SiFI(ads) → SiF(ads) + I(ads) on Si-terminated CoSi$_{2}$(111) was studied in harmonic transition-state theory on optB88-vdW//rev-vdW-DF2 (remark: the same calculation in rev-vdW-DF2 missed its lab check on barriers), where its log10 of the forward rate constant in s⁻¹ at 200 °C equals 8.6, its log10 of the forward rate constant in s⁻¹ at 300 °C equals 9.4, its log10 of the forward rate constant in s⁻¹ at 400 °C equals 9.9 and its log10 of the reverse rate coefficient in s⁻¹ per surface site at 300 °C, for unit coverages of the reacting species equals 7.8. HI adsorbed on amorphous HfO2 with 6.7 OH per nm² (coverage 0.84 per nm², reacted: split into I (on Hf) and H (on O), 1 I-H bond opened) was studied in rev-vdW-DF2//r2SCAN+rVV10 (remark: not checked against measurements; one small patch, and a learned potential made the glass; other products may be lower), where its energy of reactive adsorption from the gas phase, negative for exothermic adsorption equals -1.23 eV. Within HSE06, the V$_\text{O}$-Zr$_\text{Si}$ complex in α-quartz SiO$_{2}$ (charge +1, spin 1/2, about C1 symmetry, nucleus: Si with 3 O at 1.58 to 1.59 Å, with the most spin) (remark: this charge is never the stable one; the isotropic part lacks core polarization) is found to have an A$_{iso}$(²⁹Si) of -378 MHz and a ²⁹Si dipolar hyperfine coupling T (A∥ = a$_{iso}$ + 2T) of -31.8 MHz. cation-codoped polar orthorhombic HfO$_{2}$ containing La (12.5% of cation sites) and Nb (12.5% of cation sites) (zero external stress, one Hf$_{24}$La$_{4}$Nb$_{4}$O$_{64}$ SQS supercell, one domain, index 1 for the long axis and 3 for the polar axis, pointing along P relative to fluorite) was studied in r2SCAN+rVV10, where its piezoelectric tensor component e33 at fixed internal coordinates equals 0.62 C/m², its ionic contribution to the piezoelectric coefficient e33 equals -3.67 C/m² and its clamped-ion elastic stiffness constant c33 equals 425 GPa. An O atom (bonded to 2 In and 1 Ga; 2.55 Å from the defect) at interstitial H (charge -1; as H on metal; nearest metals Zn at 1.7 Å, In at 1.8 Å, Ga at 2.9 Å, Zn at 3.0 Å and In at 3.2 Å) in amorphous InGaZnO4 was studied in HSE06 on r2SCAN geometries (remark: such values missed their lab check; a learned potential made the glass; usually not the lowest form at this charge; includes a lasting rearrangement of the glass), where its NQCC C_Q for ¹⁷O equals 5.15 MHz. Within PBE0-D3(BJ), gaseous Zn(OMe)2 is found to have a central-atom-to-ligand Zn-O distance of 1.752 Å, an intrinsic atomic orbital (IAO) charge of the central Zn atom of 1.42 e and a central-atom Zn charge from Bader charge analysis of 1.23 e. Within HSE06 on r2SCAN+rVV10 geometries, wurtzite ZnO with 16.7% Mg on the cation sublattice (stress-free, one Zn$_{40}$Mg$_{8}$O$_{48}$ SQS, most favourable unconstrained ferroelectric reversal path identified in a cell of 48 f.u.) is found to have a calculated band gap (at the transition state) of 3.0 eV. Within HSE06, As on N's site in wurtzite AlN [P63mc] (charge +3, spin 1/2, about C1 symmetry, nucleus: Al with 4 N at 1.87 to 1.97 Å, 3.13 Å from the atom with the most spin) (remark: the isotropic part lacks core polarization) is found to have an aluminum-27 A-tensor principal value closest to zero of 8.65 MHz, an intermediate-magnitude principal component of A(²⁷Al) of 9.21 MHz and a largest-magnitude principal value of the ²⁷Al hyperfine tensor of 12.5 MHz.